Calculated properties

Q: What does DFT (LDA) give for the (110) surface of MoNiCu$_2$ (P4mm) (5.5 Å thin film) (remark: doubtful: it includes the strain energy of another functional's geometry)?
A: The surface formation energy is 2.64 J m⁻².

Task: estimate the DFT-PBEsol result for the point defect Cu$_{Cd}$ in ordered Cd$_{0.25}$Hg$_{0.75}$S$_{0.25}$Te$_{0.75}$ (R3m) (substitution level 1/4).
Answer: calculated HOMO-LUMO gap 0.000 eV